Simulation summary

Task: estimate the rev-vdW-DF2 result for Se2I [C2/m] (remark: doubtful: the cell is unstable against strain in DFT).
Answer: bulk modulus 20 GPa

Task: estimate the DFT (PBEsol) result for Zr4AuC2As [P-6m2].
Answer: energy of formation -0.9 eV/atom